tetragonal zircon BiVO4, vanadium-on-Bi antisite
functional: r2SCAN with HSE06 band edges
no. of unpaired e⁻ (charge +2): 0.00
no. of unpaired e⁻ (charge +1): 1
no. of unpaired e⁻ (charge 0): 2
no. of unpaired e⁻ (charge -1): 3

hexagonal Bi2 O9 Si3 (P6_3/m), Bi vacancy
functional: r2SCAN with HSE06 band edges
remark: further charges may be stable
no. of unpaired e⁻ (charge +1): 0.00
no. of unpaired e⁻ (charge -1): 0.00
no. of unpaired e⁻ (charge -2): 1
no. of unpaired e⁻ (charge -3): 0.00